Relaxed structures from a DFT study of these cases:
- RuO4 adsorbed on Si(110), with one H on each top Si atom
- the reaction Si-H* + RuO4 → Si-(RuO4·H)* on Si(110), with one H on each top Si atom

They can include metastable forms and reference structures, such as a clean host or a free molecule. Learned potentials proposed many of the starting structures, and made any amorphous part.

A slab (H24O4RuSi60), relaxed in r2SCAN+rVV10 with the first 24 atoms held:
89
Lattice="11.531 0 0 0 10.8715 0 0 0 27.5" pbc="T T F"
H 0 0.874 6
H 3.844 0.874 6
H 7.687 0.874 6
H 1.922 3.203 6
H 5.766 3.203 6
H 9.609 3.203 6
H 0 6.31 6
H 3.844 6.31 6
H 7.687 6.31 6
H 1.922 8.639 6
H 5.766 8.639 6
H 9.609 8.639 6
Si 0 0 7.214
Si 3.844 0 7.214
Si 7.687 0 7.214
Si 1.922 4.077 7.214
Si 5.766 4.077 7.214
Si 9.609 4.077 7.214
Si 0 5.436 7.214
Si 3.844 5.436 7.214
Si 7.687 5.436 7.214
Si 1.922 9.513 7.214
Si 5.766 9.513 7.214
Si 9.609 9.513 7.214
Si -0.001 1.355 9.132
Si 3.844 1.357 9.132
Si 7.689 1.355 9.132
Si 1.92 2.715 9.133
Si 5.768 2.715 9.133
Si 9.609 2.717 9.131
Si -0.001 6.795 9.131
Si 3.844 6.814 9.094
Si 7.688 6.795 9.131
Si 1.916 8.16 9.131
Si 5.771 8.16 9.131
Si 9.609 8.157 9.132
Si 3.844 5.434 10.972
Si 3.844 0.002 11.056
Si 7.689 0.003 11.058
Si 11.529 0.003 11.058
Si 1.924 4.079 11.052
Si 5.764 4.079 11.052
Si 9.609 4.076 11.052
Si 0.001 5.434 11.05
Si 7.687 5.434 11.05
Si 1.922 9.513 11.059
Si 5.766 9.513 11.059
Si 9.609 9.509 11.059
Si 3.844 6.834 12.837
Si 0.005 1.374 12.974
Si 3.844 1.352 12.984
Si 7.683 1.374 12.974
Si 1.937 2.731 12.985
Si 5.75 2.731 12.986
Si 9.609 2.731 12.98
Si 0.003 6.782 12.977
Si 7.684 6.782 12.977
Si 9.609 8.141 12.977
Si 1.909 8.155 12.987
Si 5.778 8.155 12.988
H 3.844 5.748 13.891
Si 9.609 4.104 14.892
Si 0.011 5.438 14.903
Si 7.677 5.438 14.903
Si 1.917 9.519 14.903
Si 5.77 9.519 14.903
Si 9.609 9.52 14.874
Si 3.844 10.856 14.9
Si 7.69 10.865 14.876
Si 11.529 10.865 14.875
Si 1.841 3.965 14.993
Si 5.847 3.965 14.992
Si 3.844 4.958 15.763
O 3.842 6.648 15.98
H 3.844 0.871 16.104
H 7.708 0.85 16.098
H 11.51 0.85 16.098
H 1.517 2.96 16.053
H 6.17 2.96 16.053
H 9.609 3.224 16.099
H 0.006 6.323 16.106
H 7.682 6.323 16.106
H 1.878 8.658 16.121
H 5.809 8.658 16.121
H 9.609 8.656 16.094
O 3.844 4.798 17.455
Ru 3.841 6.642 17.88
O 2.342 7.111 18.457
O 5.338 7.115 18.458

A slab (H24O4RuSi60), relaxed in r2SCAN+rVV10 with the first 24 atoms held:
89
Lattice="11.531 0 0 0 10.8715 0 0 0 27.5" pbc="T T F"
H 0 0.874 6
H 3.844 0.874 6
H 7.687 0.874 6
H 1.922 3.203 6
H 5.766 3.203 6
H 9.609 3.203 6
H 0 6.31 6
H 3.844 6.31 6
H 7.687 6.31 6
H 1.922 8.639 6
H 5.766 8.639 6
H 9.609 8.639 6
Si 0 0 7.214
Si 3.844 0 7.214
Si 7.687 0 7.214
Si 1.922 4.077 7.214
Si 5.766 4.077 7.214
Si 9.609 4.077 7.214
Si 0 5.436 7.214
Si 3.844 5.436 7.214
Si 7.687 5.436 7.214
Si 1.922 9.513 7.214
Si 5.766 9.513 7.214
Si 9.609 9.513 7.214
Si 0 1.358 9.134
Si 3.833 1.36 9.103
Si 1.923 2.721 9.131
Si 5.776 2.686 9.08
Si 9.604 2.713 9.131
Si 7.698 6.825 9.117
Si 11.517 6.788 9.125
Si 1.904 8.132 9.116
Si 9.611 8.18 9.139
Si 7.695 1.336 9.153
Si 3.847 6.796 9.151
Si 5.767 8.169 9.161
Si 5.848 4.153 10.885
Si 3.787 10.795 10.95
Si 9.62 4.077 11.044
Si 0.019 5.41 11.027
Si 7.746 5.49 11.039
Si 1.874 9.462 11.041
Si 7.657 0.035 11.132
Si 11.515 0.011 11.064
Si 1.953 4.074 11.055
Si 3.879 5.448 11.098
Si 5.757 9.52 11.111
Si 9.59 9.534 11.076
Si 3.726 1.384 12.727
Si 5.544 2.797 12.704
Si 1.952 8.067 12.938
Si 9.64 8.108 12.948
Si 11.452 1.402 12.969
Si 1.856 2.742 12.997
Si 9.538 2.784 13
Si 0.023 6.734 12.951
Si 7.697 6.791 12.997
Si 7.686 1.346 13.136
Si 3.915 6.743 13.094
Si 5.802 8.189 13.071
O 4.174 0.514 14.105
O 5.476 3.643 14.118
Ru 5.939 1.774 14.774
Si 11.488 10.863 14.834
Si 2.013 4.093 14.93
Si 9.622 4.134 14.918
Si 0.058 5.396 14.884
Si 1.71 9.338 14.881
Si 9.694 9.36 14.915
Si 7.818 5.632 15.035
Si 8.139 0.182 15.104
Si 3.873 5.543 15.159
Si 5.682 9.206 15.243
Si 3.697 10.374 15.367
O 6.583 10.606 15.574
Si 5.936 4.525 15.896
H 8.261 6.687 15.997
H 1.455 8.434 16.04
H 11.526 0.793 16.094
H 1.917 3.157 16.095
H 9.641 3.246 16.115
H 0.048 6.307 16.067
H 3.359 6.61 16.088
H 9.914 8.512 16.124
H 8.668 1.081 16.158
O 6.426 2.936 16.211
H 6.072 8.176 16.241
H 3.647 0.357 16.589
H 5.943 4.975 17.337

A slab (H24O4RuSi60), relaxed in r2SCAN+rVV10 with the first 24 atoms held:
89
Lattice="11.531 0 0 0 10.8715 0 0 0 27.5" pbc="T T F"
H 0 0.874 6
H 3.844 0.874 6
H 7.687 0.874 6
H 1.922 3.203 6
H 5.766 3.203 6
H 9.609 3.203 6
H 0 6.31 6
H 3.844 6.31 6
H 7.687 6.31 6
H 1.922 8.639 6
H 5.766 8.639 6
H 9.609 8.639 6
Si 0 0 7.214
Si 3.844 0 7.214
Si 7.687 0 7.214
Si 1.922 4.077 7.214
Si 5.766 4.077 7.214
Si 9.609 4.077 7.214
Si 0 5.436 7.214
Si 3.844 5.436 7.214
Si 7.687 5.436 7.214
Si 1.922 9.513 7.214
Si 5.766 9.513 7.214
Si 9.609 9.513 7.214
Si 0.002 1.364 9.126
Si 3.84 1.36 9.122
Si 7.695 1.357 9.131
Si 1.925 2.726 9.132
Si 5.768 2.705 9.099
Si 9.61 2.727 9.135
Si -0.001 6.793 9.129
Si 7.686 6.795 9.133
Si 5.764 8.147 9.129
Si 9.608 8.148 9.119
Si 1.919 8.152 9.131
Si 3.839 6.789 9.154
Si 5.766 4.092 10.976
Si 5.776 9.503 11.049
Si 9.613 9.499 11.033
Si 3.848 10.834 11.012
Si 7.696 10.862 11.046
Si 11.521 10.865 11.034
Si 1.923 4.087 11.052
Si 9.602 4.095 11.053
Si 0.006 5.442 11.055
Si 3.847 5.444 11.102
Si 7.679 5.451 11.067
Si 1.913 9.501 11.057
Si 5.782 2.695 12.838
Si 3.837 1.35 12.903
Si 11.492 1.369 12.931
Si 1.897 2.686 12.929
Si 9.619 8.127 12.938
Si 7.697 1.335 12.976
Si 9.579 2.738 12.968
Si 0.025 6.794 12.979
Si 7.667 6.808 12.998
Si 1.949 8.168 13.002
Si 5.759 8.199 13.005
Si 3.87 6.79 13.06
O 5.585 3.744 14.103
Si 11.494 0.031 14.845
Si 9.645 9.485 14.835
Si 3.823 0.082 14.913
Si 9.574 4.088 14.892
Si 11.526 5.41 14.877
Si 1.894 9.597 14.888
Si 5.758 9.58 14.934
Si 7.743 10.835 14.896
Si 1.701 3.806 14.975
Si 7.887 5.716 15.07
Si 3.937 5.858 15.254
O 3.191 4.372 15.449
H 6.22 1.705 15.604
Ru 4.986 2.621 15.562
H 8.595 6.764 15.872
O 3.664 1.323 16.019
H 1.28 2.828 16.008
H 3.12 6.836 16.034
H 7.916 0.788 16.129
H 11.428 0.873 16.074
H 9.606 3.21 16.099
H 0.001 6.259 16.107
H 5.74 8.652 16.113
H 9.712 8.668 16.08
H 1.884 8.78 16.137
Si 5.95 5.357 16.37
O 5.823 3.755 16.808
H 6.11 6.141 17.628

A slab (H24O4RuSi60), relaxed in r2SCAN+rVV10 with the first 24 atoms held:
89
Lattice="11.531 0 0 0 10.8715 0 0 0 27.5" pbc="T T F"
H 0 0.874 6
H 3.844 0.874 6
H 7.687 0.874 6
H 1.922 3.203 6
H 5.766 3.203 6
H 9.609 3.203 6
H 0 6.31 6
H 3.844 6.31 6
H 7.687 6.31 6
H 1.922 8.639 6
H 5.766 8.639 6
H 9.609 8.639 6
Si 0 0 7.214
Si 3.844 0 7.214
Si 7.687 0 7.214
Si 1.922 4.077 7.214
Si 5.766 4.077 7.214
Si 9.609 4.077 7.214
Si 0 5.436 7.214
Si 3.844 5.436 7.214
Si 7.687 5.436 7.214
Si 1.922 9.513 7.214
Si 5.766 9.513 7.214
Si 9.609 9.513 7.214
Si 0 1.357 9.13
Si 3.842 1.358 9.129
Si 7.689 1.358 9.129
Si 1.921 2.718 9.13
Si 5.766 2.715 9.124
Si 9.61 2.718 9.13
Si 0 6.794 9.13
Si 3.843 6.796 9.128
Si 7.688 6.796 9.128
Si 1.921 8.155 9.129
Si 5.766 8.155 9.129
Si 9.61 8.155 9.129
Si 3.843 0 11.049
Si 7.688 0 11.049
Si 1.921 4.077 11.05
Si 5.765 4.079 11.037
Si 9.61 4.077 11.05
Si 3.843 5.436 11.045
Si 7.688 5.436 11.045
Si 5.766 9.512 11.049
Si 0 0 11.052
Si 0 5.437 11.05
Si 1.922 9.51 11.052
Si 9.609 9.51 11.051
Si 5.765 2.718 12.949
Si 0 1.36 12.972
Si 3.842 1.36 12.968
Si 7.689 1.36 12.968
Si 1.922 2.721 12.972
Si 9.609 2.722 12.972
Si 0 6.792 12.973
Si 3.846 6.79 12.968
Si 7.684 6.789 12.968
Si 1.923 8.151 12.973
Si 5.766 8.154 12.969
Si 9.608 8.151 12.973
Si 1.922 4.082 14.89
Si 5.765 4.075 14.865
Si 9.609 4.082 14.89
Si 0 5.426 14.886
Si 3.843 5.424 14.884
Si 7.688 5.424 14.884
Si 1.924 9.522 14.881
Si 5.766 9.521 14.881
Si 9.606 9.522 14.881
Si 0 10.862 14.881
Si 3.846 10.866 14.88
Si 7.685 10.866 14.88
H 5.764 3.153 16.042
H 0 0.864 16.094
H 3.844 0.87 16.092
H 7.686 0.87 16.091
H 1.922 3.203 16.098
H 9.609 3.203 16.098
H 0 6.303 16.096
H 3.846 6.328 16.076
H 7.685 6.331 16.074
H 1.926 8.65 16.095
H 5.766 8.648 16.092
H 9.605 8.65 16.094
O 4.398 4.434 18.031
O 7.144 4.432 18.008
O 5.774 6.808 17.951
Ru 5.776 5.242 18.581
O 5.791 5.293 20.265

A slab (H24O4RuSi60), relaxed in r2SCAN+rVV10 with the first 24 atoms held:
89
Lattice="11.531 0 0 0 10.8715 0 0 0 27.5" pbc="T T F"
H 0 0.874 6
H 3.844 0.874 6
H 7.687 0.874 6
H 1.922 3.203 6
H 5.766 3.203 6
H 9.609 3.203 6
H 0 6.31 6
H 3.844 6.31 6
H 7.687 6.31 6
H 1.922 8.639 6
H 5.766 8.639 6
H 9.609 8.639 6
Si 0 0 7.214
Si 3.844 0 7.214
Si 7.687 0 7.214
Si 1.922 4.077 7.214
Si 5.766 4.077 7.214
Si 9.609 4.077 7.214
Si 0 5.436 7.214
Si 3.844 5.436 7.214
Si 7.687 5.436 7.214
Si 1.922 9.513 7.214
Si 5.766 9.513 7.214
Si 9.609 9.513 7.214
Si 0.001 1.358 9.129
Si 3.842 1.358 9.13
Si 7.687 1.358 9.129
Si 1.922 2.719 9.13
Si 5.765 2.717 9.128
Si 9.61 2.717 9.128
Si 0 6.795 9.13
Si 3.843 6.795 9.13
Si 7.687 6.798 9.124
Si 1.922 8.156 9.13
Si 5.764 8.155 9.129
Si 9.61 8.155 9.129
Si 7.687 0.001 11.049
Si 5.764 4.077 11.045
Si 9.61 4.077 11.045
Si 7.687 5.434 11.036
Si 5.764 9.513 11.049
Si 9.609 9.513 11.049
Si 0 0.002 11.051
Si 3.843 0.003 11.051
Si 1.921 4.076 11.05
Si 0.001 5.437 11.05
Si 3.843 5.437 11.05
Si 1.921 9.513 11.052
Si 7.686 6.795 12.948
Si 3.844 1.363 12.972
Si 7.687 1.359 12.969
Si 11.529 1.362 12.972
Si 1.921 2.721 12.973
Si 5.768 2.724 12.967
Si 9.606 2.724 12.968
Si -0.001 6.792 12.973
Si 3.843 6.791 12.974
Si 1.922 8.153 12.973
Si 5.764 8.154 12.969
Si 9.61 8.154 12.968
Si 1.919 4.087 14.887
Si 5.765 4.09 14.884
Si 9.608 4.088 14.884
Si 3.843 5.43 14.892
Si 7.687 5.438 14.864
Si 11.529 5.431 14.891
Si 1.921 9.523 14.881
Si 5.768 9.52 14.881
Si 9.606 9.519 14.88
Si 3.846 10.863 14.881
Si 7.687 10.865 14.881
Si 11.528 10.863 14.881
H 7.692 6.361 16.039
H 3.846 0.865 16.094
H 7.689 0.867 16.092
H 11.526 0.864 16.094
H 1.917 3.209 16.096
H 5.771 3.179 16.071
H 9.605 3.186 16.077
H 3.843 6.309 16.1
H 11.526 6.308 16.1
H 1.922 8.65 16.094
H 5.766 8.644 16.092
H 9.608 8.644 16.091
O 7.665 2.712 17.977
O 6.297 5.086 17.973
O 9.043 5.088 18.054
Ru 7.654 4.287 18.586
O 7.606 4.26 20.269

A slab (H24O4RuSi60), relaxed in r2SCAN+rVV10 with the first 24 atoms held:
89
Lattice="11.531 0 0 0 10.8715 0 0 0 27.5" pbc="T T F"
H 0 0.874 6
H 3.844 0.874 6
H 7.687 0.874 6
H 1.922 3.203 6
H 5.766 3.203 6
H 9.609 3.203 6
H 0 6.309 6
H 3.844 6.309 6
H 7.687 6.309 6
H 1.922 8.639 6
H 5.766 8.639 6
H 9.609 8.639 6
Si 0 0 7.214
Si 3.844 0 7.214
Si 7.687 0 7.214
Si 1.922 4.077 7.214
Si 5.766 4.077 7.214
Si 9.609 4.077 7.214
Si 0 5.436 7.214
Si 3.844 5.436 7.214
Si 7.687 5.436 7.214
Si 1.922 9.513 7.214
Si 5.766 9.513 7.214
Si 9.609 9.513 7.214
Si 3.845 1.36 9.122
Si 7.693 1.353 9.13
Si 11.529 1.358 9.132
Si 1.92 2.718 9.13
Si 5.769 2.712 9.122
Si 9.609 2.718 9.128
Si 3.845 6.799 9.123
Si 7.691 6.796 9.131
Si 11.523 6.799 9.126
Si 1.919 8.148 9.118
Si 5.769 8.155 9.129
Si 9.607 8.163 9.149
Si 1.913 4.096 11.037
Si 5.766 4.084 11.026
Si 9.603 4.082 11.043
Si 3.847 5.439 11.036
Si 11.519 5.446 11.046
Si 1.926 9.507 11.029
Si 0.001 10.857 11.046
Si 3.846 10.864 11.031
Si 7.695 10.864 11.049
Si 7.681 5.444 11.054
Si 5.773 9.508 11.054
Si 9.614 9.499 11.103
Si 3.828 1.384 12.917
Si 7.68 1.37 12.947
Si 11.519 1.373 12.94
Si 5.756 2.722 12.93
Si 1.933 8.126 12.925
Si 1.915 2.746 12.958
Si 9.601 2.726 12.964
Si 0.003 6.785 12.982
Si 3.872 6.795 12.953
Si 7.711 6.781 12.995
Si 5.787 8.164 12.986
Si 9.632 8.161 13.06
Si 3.823 0.045 14.821
Si 1.999 9.49 14.81
Si 7.574 0.069 14.879
Si 5.753 4.048 14.856
Si 1.94 4.106 14.881
Si 9.622 4.06 14.889
Si 0.004 5.422 14.894
Si 3.865 5.436 14.863
Si 7.68 5.368 14.893
Si 5.698 9.578 14.868
Si 0.334 0.22 14.955
H 7.884 8.099 15.226
Si 9.002 9.125 15.168
O 10.525 10.334 15.683
H 3.763 0.896 16.048
H 0.732 1.232 15.973
H 7.594 0.952 16.086
H 1.979 3.244 16.099
H 5.719 3.161 16.058
H 9.647 3.16 16.083
H 3.879 6.306 16.078
H 11.521 6.313 16.097
H 2.024 8.665 16.052
H 5.663 8.758 16.115
H 7.652 6.143 16.165
O 9.331 8.69 16.792
Ru 10.563 9.869 17.559
O 0.408 9.016 17.984
O 9.768 0.142 18.484

A slab (H24O4RuSi60), relaxed in r2SCAN+rVV10 with the first 24 atoms held:
89
Lattice="11.531 0 0 0 10.8715 0 0 0 27.5" pbc="T T F"
H 0 0.874 6
H 3.844 0.874 6
H 7.687 0.874 6
H 1.922 3.203 6
H 5.766 3.203 6
H 9.609 3.203 6
H 0 6.31 6
H 3.844 6.31 6
H 7.687 6.31 6
H 1.922 8.639 6
H 5.766 8.639 6
H 9.609 8.639 6
Si 0 0 7.214
Si 3.844 0 7.214
Si 7.687 0 7.214
Si 1.922 4.077 7.214
Si 5.766 4.077 7.214
Si 9.609 4.077 7.214
Si 0 5.436 7.214
Si 3.844 5.436 7.214
Si 7.687 5.436 7.214
Si 1.922 9.513 7.214
Si 5.766 9.513 7.214
Si 9.609 9.513 7.214
Si 0.001 1.361 9.122
Si 3.842 1.355 9.143
Si 7.704 1.36 9.123
Si 1.925 2.722 9.123
Si 5.766 2.692 9.087
Si 9.616 2.729 9.131
Si 0.006 6.811 9.122
Si 7.667 6.779 9.149
Si 9.599 8.127 9.107
Si 1.938 8.173 9.143
Si 5.756 8.16 9.14
Si 3.842 6.788 9.155
Si 1.888 4.12 11.007
Si 5.712 4.057 10.964
Si 9.597 4.098 11.046
Si 11.517 5.477 11.048
Si 9.627 9.453 11.023
Si 7.736 10.835 11.009
Si 11.519 10.837 11.01
Si 3.896 0.051 11.123
Si 3.828 5.449 11.113
Si 7.656 5.419 11.091
Si 1.954 9.542 11.069
Si 5.793 9.522 11.065
Si 7.784 1.265 12.943
Si 11.443 1.33 12.897
Si 1.758 2.721 12.859
Si 5.974 2.722 12.89
Si 3.733 1.522 13.008
Si 9.592 2.749 12.962
Si 7.687 6.749 13.043
Si 0.052 6.816 12.987
Si 9.625 8.109 12.954
Si 1.99 8.196 12.993
Si 5.81 8.172 12.983
Si 3.9 6.81 13.057
O 5.895 3.905 13.991
Si 0.018 0.043 14.84
Si 2.006 9.701 14.817
Si 1.657 3.808 14.912
Si 9.585 4.09 14.895
Si 11.523 5.435 14.886
Si 5.868 9.503 14.924
Si 9.716 9.468 14.857
Si 7.814 10.818 14.904
Ru 4.811 2.436 14.985
Si 4.029 0.1 15.078
H 6.038 1.518 15.078
Si 7.848 5.651 15.136
O 3.216 4.295 15.164
Si 3.959 5.798 15.208
H 8.549 6.709 15.938
H 1.327 2.82 15.971
H 3.054 6.68 16.011
H 7.882 0.84 16.096
H 11.463 0.903 16.052
H 9.678 3.185 16.08
H 11.519 6.283 16.115
H 5.849 8.569 16.094
H 9.786 8.635 16.09
H 2.102 8.916 16.088
O 3.917 1.147 16.302
Si 5.896 5.046 16.318
O 5.521 3.477 16.521
H 6.041 5.667 17.669
